DFT results

vdW-DF-C09 run on NaO3Cl (space group P21/m), (001) surface, slab thickness = 18.7 Å finished: conduction band minimum below the vacuum level = 2.0 eV
PBEsol run on GeSnSSe (space group R3m), (11-20) surface, slab thickness = 8.0 Å finished: conduction band minimum below the vacuum level = 4.0 eV
PBE run on CdHgZn3S5 (space group R3m), (11-20) surface, slab thickness = 3.9 Å finished: conduction band minimum below the vacuum level = 3.3 eV
vdW-DF-C09 run on hafnium zirconate (space group I41/a), (110) surface, slab thickness = 5.4 Å finished: conduction band minimum below the vacuum level = 2.4 eV